According to r2SCAN+SOC, a neutral Ti vacancy (site 2 of 2) in WTi3C2 (Ima2) (24-atom host supercell) has a density of states within about 0.4 eV of the Fermi level of 0.541 states/eV per atom.

At the GGA-PBE level, Cu2SrSb2 (P4/nmm) shows a density of states within about 0.4 eV of the Fermi level of 0.303 states/eV per atom.

At the r2SCAN+rVV10 level, a neutral Se vacancy (next to 3 W) in WSnS2Se2 (P3m1) (24-atom cell) shows a density of states within about 0.4 eV of the Fermi level of 0.332 states/eV per atom.

According to r²SCAN, Cl substituting for C (site 3 of 4) in TiHfCN (Pm) (25% Cl) has a density of states within about 0.4 eV of the Fermi level of 0.354 states/eV per atom.

At the GGA-PBEsol level, a neutral N vacancy (next to 2 Sn and 3 Zn) in zinc tin nitride (ZnSnN2) (P-6m2) (32-atom host supercell) (remark: doubtful) shows a density of states within about 0.4 eV of the Fermi level of 0.064 states/eV per atom.

At the GGA-PBE level, α-diplatinum silicide shows a density of states within about 0.4 eV of the Fermi level of 0.265 states/eV per atom.

At the GGA-PBE level, Ti at the Mo position in tetragonal molybdenum digermanide (1-in-9 doping, with +1% equibiaxial strain parallel to (001)) shows a density of states within about 0.4 eV of the Fermi level of 0.306 states/eV per atom.

At the GGA-PBE level, W substituting for Hf in HfTi4N5 (R-3m) (1 in 4) shows a density of states within about 0.4 eV of the Fermi level of 0.410 states/eV per atom.

At the GGA-PBEsol level, YBe2N2Br (P-6m2) (remark: doubtful) shows a density of states within about 0.4 eV of the Fermi level of 0.211 states/eV per atom.

At the r2SCAN+rVV10 level, a neutral Ti vacancy in VTiS4 (P-3m1) (-2.4% biaxial strain in the (0001) plane, 24-atom supercell) shows a density of states within about 0.4 eV of the Fermi level of 0.596 states/eV per atom.

According to GGA-PBEsol, Pd3AuSn2 (P-3m1) has a density of states within about 0.4 eV of the Fermi level of 0.367 states/eV per atom.

According to GGA-PBEsol, Ti at the Fe position (site 2 of 2) in Fe2BiLaO6 (R3) (12.5% Ti substitution) has a density of states within about 0.4 eV of the Fermi level of 0.382 states/eV per atom, a spin polarisation near the Fermi level of -90.37 %, a net spin moment of the cell of 22 μB and a largest spin moment on one atom of 3.554 μB.

At the GGA-PBE level, NbHfN2 (P-6m2) shows a density of states within about 0.4 eV of the Fermi level of 0.358 states/eV per atom.

According to r²SCAN, rock salt titanium nitride (Fm-3m) has a density of states within about 0.4 eV of the Fermi level of 0.401 states/eV per atom.

According to RPBE, neutral C on the Si site (next to 4 Ge) in Si3CGe2 (P3m1) (24-atom host supercell) has a density of states within about 0.4 eV of the Fermi level of 0.124 states/eV per atom.

According to GGA-PBE, Pt4PdLa (Cmmm) has a density of states within about 0.4 eV of the Fermi level of 0.678 states/eV per atom.

At the LDA level, P at the S position (next to 3 Ta) in WTaS2Se2 (P3m1) (12.5% P substitution) shows a density of states within about 0.4 eV of the Fermi level of 0.362 states/eV per atom.

According to r²SCAN, neutral W on the Ti site in Al4WTi (Amm2) (36-atom host supercell) has a density of states within about 0.4 eV of the Fermi level of 0.553 states/eV per atom.

According to GFN1-xTB (tight binding), a neutral Se vacancy (next to 2 Mo and 1 Nb) in MoWNb2Se8 (Pmm2) (24-atom host supercell) has a density of states within about 0.4 eV of the Fermi level of 0.509 states/eV per atom.

According to TPSS, neutral Ru on the Al site in Al4CuRu (P4/mmm) (24-atom host supercell) has a density of states within about 0.4 eV of the Fermi level of 0.402 states/eV per atom.

At the r²SCAN level, Al6TaTi (Cmmm) shows a density of states within about 0.4 eV of the Fermi level of 0.291 states/eV per atom.

According to GGA-PBEsol, Sb at the Bi position in NiAs-type nickel bismuthide (25% Sb substitution) has a density of states within about 0.4 eV of the Fermi level of 0.615 states/eV per atom.

At the r²SCAN level, a neutral Sc vacancy in Ga2ZrScGe2 (Amm2) (36-atom host supercell) shows a density of states within about 0.4 eV of the Fermi level of 0.416 states/eV per atom.

At the GGA-PBEsol level, Zr at the Y position in AlB2-type yttrium diboride (P6/mmm) (1 out of 8) shows a density of states within about 0.4 eV of the Fermi level of 0.316 states/eV per atom.